Q: What does r2SCAN ΔSCF on r2SCAN+rVV10 geometries give for a surface Co atom (bonded to 9 Co, and to Al of the adsorbate; level with the adsorbate-free surface's top heavy atom; one of 3 alike) beside reacted AlCl3 (split into AlCl (on Co) and 2 × Cl (on Co)) on adsorbate-free Co(0001) (1.19 nm⁻² coverage) (remark: its lab check passed, but had no case like this; other products may be lower; about the mean of a spin-split line)?
A: The Co 2p3/2 CLS relative to the substrate component is -0.03 eV, the Co 2p3/2 core-level shift excluding final-state screening, relative to the same line of the substrate is -0.11 eV and the final-state contribution to the Co 2p3/2 core-level shift relative to the substrate peak is 0.08 eV.

Task: estimate the r2SCAN ΔSCF on r2SCAN+rVV10 geometries result for a surface Co atom (bonded to 7 Si, and to Si of the adsorbate; 0.5 Å below the adsorbate-free surface's top heavy atom) beside intact adsorbed SiF2 on CoSi2(111) (bare, Si-Co-Si termination) (0.91 nm⁻² coverage) (remark: its lab check passed, but had no case like this).
Answer: Co 2p3/2 CLS relative to the substrate component 0.03 eV, Co 2p3/2 core-level shift excluding final-state screening, relative to the same line of the substrate 0.15 eV and final-state contribution to the Co 2p3/2 core-level shift relative to the substrate peak -0.12 eV